Computed values

We ran r²SCAN on TaN (space group Fm-3m) (in tension along [110], other stresses relaxed) (remark: in r2SCAN the structure is unstable, or nearly so, even before it's strained) and found that its d(Ta–N) of the most stretched bond at tensile strain ε = 0% is 2.198 Å, its d(Ta–N) of the most stretched bond at tensile strain ε = 1% is 2.200 Å, its d(Ta–N) of the most stretched bond at tensile strain ε = 2.5% is 2.206 Å, its d(Ta–N) of the most stretched bond at tensile strain ε = 5% is 2.217 Å, its d(Ta–N) of the most stretched bond at tensile strain ε = 6.2% is 2.223 Å and its d(Ta–N) of the most stretched bond at tensile strain ε = 6.9% is 2.226 Å.